Simulation summary

Task: estimate the PET-MAD (a learned potential) result for the silicon atom jump along Si(0)-Si(III)-O at the interface between Si(110) and SiO₂ (model A, entry 8, with Si-Si distance 2.34 Å and Si-O-Si angle 134°).
Answer: defect formation energy E_form, taking the atom in crystalline silicon as the reference 3.93 eV and reaction energy ΔE for the diffusion step -0.418 eV